Q: What does LDA give for ScZnInO4 (R3m) (+4.5% shear strain between [0001] and [1-100]) (remark: doubtful)?
A: The hole mass (harmonic mean over directions) is 1.113 m_e.

Task: estimate the LDA result for ordered In$_{0.5}$Ga$_{0.375}$Al$_{0.125}$N (Pm).
Answer: hole mass (harmonic mean over directions) 0.225 m_e

Task: estimate the r2SCAN result for Pb6S5Se (P-3m1) (remark: doubtful).
Answer: hole mass (harmonic mean over directions) 0.157 m_e

Q: What does PBE give for CaFCl (P4/nmm) ((001) biaxial strain, ε = -1.5%)?
A: The hole mass (harmonic mean over directions) is 4.938 m_e.

Task: estimate the PBE+D3(BJ) result for CdSnZn$_2$O$_4$ (Imm2).
Answer: hole mass (harmonic mean over directions) 0.374 m_e

Q: What does BLYP give for phenacite-type Ge$_3$N$_4$ (+2% biaxial strain in (0001), no Poisson relaxation) (remark: doubtful)?
A: The hole mass (harmonic mean over directions) is 4.180 m_e.

Task: estimate the vdW-DF-cx result for alpha-PbF2 (Pnma) (+3.6% biaxial strain in the (001) plane).
Answer: hole mass (harmonic mean over directions) 1.944 m_e, energy relative to the unstrained cell 10.35 meV/atom and mean in-plane stress, positive in tension 2.715 GPa

Q: What does RPBE give for HfWO$_5$ (Pmn2$_1$) (remark: doubtful)?
A: The hole mass (harmonic mean over directions) is 1.590 m_e.

Q: What does SCAN give for Pb$_2$SnHfO$_6$ (P4mm)?
A: The hole mass (harmonic mean over directions) is 0.679 m_e.

Task: estimate the PBEsol result for ordered In$_{0.25}$Ga$_{0.5}$Al$_{0.25}$As (Pm).
Answer: hole mass (harmonic mean over directions) 0.085 m_e

Q: What does PBEsol give for Al2GeO4F2 (Pnma)?
A: The hole mass (harmonic mean over directions) is 2.103 m_e.

Task: estimate the AM05 result for SiO$_2$ (C2/c) ((010) biaxial strain, ε = -1.6%) (remark: doubtful).
Answer: hole mass (harmonic mean over directions) 2.323 m_e

Task: estimate the PBE+D2 result for orthorhombic SiS2 (Ibam) (+2.4% biaxial strain in the (001) plane).
Answer: hole mass (harmonic mean over directions) 1.714 m_e

Task: estimate the PBE result for K$_3$S$_2$O (P3) (remark: doubtful).
Answer: hole mass (harmonic mean over directions) 3.673 m_e

Q: What does rev-vdW-DF2 give for PbZrO3 (P4mm)?
A: The hole mass (harmonic mean over directions) is 0.592 m_e.

Task: estimate the PBE result for ordered Ge$_{0.5}$Si$_{0.5}$O$_2$ (C2) (remark: doubtful).
Answer: hole mass (harmonic mean over directions) 3.347 m_e